formula	space group	functional	result
CoAu2Pd	P4/mmm	DFT-PBEsol	MAE per unit volume (positive for easy-axis anisotropy) -0.904 MJ/m³; atomic orbital magnetic moment (most magnetic element) 0.055 μ_B; ν_VRH 0.375; aggregate compressional wave velocity VP 4.066 km/s; speed of sound (shear waves, polycrystal) 1.817 km/s; Debye temperature ΘD from the average sound velocity 248.7 K
MnFe2In	P4/mmm	DFT-PBEsol	MAE per unit volume (positive for easy-axis anisotropy) -2.197 MJ/m³; atomic orbital magnetic moment (most magnetic element) 0.015 μ_B; ν_VRH 0.322
FePd3	I4/mmm	DFT-PBEsol	MAE per unit volume (positive for easy-axis anisotropy) -0.927 MJ/m³; atomic orbital magnetic moment (most magnetic element) 0.077 μ_B; ν_VRH 0.337; aggregate compressional wave velocity VP 5.157 km/s; speed of sound (shear waves, polycrystal) 2.559 km/s; Debye temperature ΘD from the average sound velocity 355.1 K
Li4FeP2	Immm	DFT (LDA)	MAE per unit volume (positive for easy-axis anisotropy) 2.766 MJ/m³; atomic orbital magnetic moment (most magnetic element) 0.249 μ_B; ν_VRH 0.303; aggregate compressional wave velocity VP 3.981 km/s; speed of sound (shear waves, polycrystal) 2.115 km/s; Debye temperature ΘD from the average sound velocity 262.8 K
FeRh2In	P4/mmm	DFT-PBEsol	MAE per unit volume (positive for easy-axis anisotropy) -1.717 MJ/m³; atomic orbital magnetic moment (most magnetic element) 0.052 μ_B; ν_VRH 0.393